{"compound": "Cu3Ni intermetallic", "space_group": "I4/mmm, tetragonal", "system": "same cell size and shape as Cu3Al", "method": "DFT (PBEsol)", "resistivity times mean free path, ρλ (mean over directions) [10⁻¹⁶ Ω m²]": 8.332, "resistivity times mean free path, ρλ (in the basal plane) [10⁻¹⁶ Ω m²]": 8.607, "resistivity times mean free path, ρλ (along c) [10⁻¹⁶ Ω m²]": 7.831}